{"compound": "(2×1) Si(100) with Cl on every dimer atom, one each", "system": "etch step (*Si)GeCl3 + *Si-Cl → *Si-*Si + GeCl4(g), where the two that stay were already bonded before the step (GeCl4 leaving, with a neighbour's Cl; once the site has reacted with 2 Cl2; Ge in place of the reacting Si atom), 1.18 nm² cell", "method": "rev-vdW-DF2//r²SCAN+rVV10", "remark": "r2SCAN+rVV10 missed its lab check on barriers; includes the strain of a crowded layer", "ETS − E_intermediate [eV]": 0.16, "reverse activation barrier relative to an intermediate [eV]": 0.36, "maximum energy climb along the path through desorption, from any state to a later one [eV]": 0.35}
{"compound": "(2×1) phase of H-covered Si(001)", "system": "reaction H* + H* → H2(g) (recombinative desorption) at facing atoms of two dimer rows (Ge-H and Ge-H), 2.36 nm² cell", "method": "rev-vdW-DF2//r²SCAN+rVV10", "remark": "r2SCAN+rVV10 missed its lab check on barriers; the path was followed in a higher electronic state", "reaction barrier [eV]": 1.75, "reverse barrier height with respect to the products in their adsorbed state [eV]": 0.18}